Simulation summary

Within PBEsol, FeMo3Al2 (P3m1) (remark: not the ground state) is found to have a mixing enthalpy with respect to P-3m1 Fe2Al and P-3m1 Mo2Al of 90.12 meV atom⁻¹, a Poisson's ratio (Hill) of 0.332, an isotropic aggregate VP of 6.212 km s⁻¹, a speed of sound (shear waves, polycrystal) of 3.115 km s⁻¹ and a θD from the mean sound velocity of 428.9 K.